First-principles data

With DFT (LDA), we obtain for Al replacing Hg (AlHg) in CdHgTe2 (R3m, no. 160) (substitution level 1/7) (remark: doubtful: it includes the strain energy of another functional's geometry) a substitution energy of -0.19 eV.